According to HISS, Ta at the Hf position in m-hafnium oxide (total magnetic moment 1 μB for q = 0 and 2 μB for q = -1) (remark: this method missed its lab check) has a (0/-1) level relative to the valence band maximum of 5.85 eV and a (0/-1) level's depth below the conduction band minimum of 0.73 eV.